DFT results

formula & method & result \\
\hline
adsorbed SiHCH3 on the Si-terminated (011) surface of MnP-type RhSi (axis convention b < a < c) & rev-vdW-DF2 & net Bader charge of the adsorbate 0.51 e; adsorption-induced work function change at a coverage of one adsorbate per 1.58 nm² -0.21 eV; highest unscaled harmonic adsorbate frequency ω_max 3013 cm⁻¹ \\
Ni(CH2CCH2) adsorption on Ni-terminated δ-Ni2Si(100), axes ordered b < a < c & rev-vdW-DF2 & net Bader charge of the adsorbate -0.26 e; adsorption-induced work function change at a coverage of one adsorbate per 1.05 nm² -0.50 eV; highest unscaled harmonic adsorbate frequency ω_max 3102 cm⁻¹ \\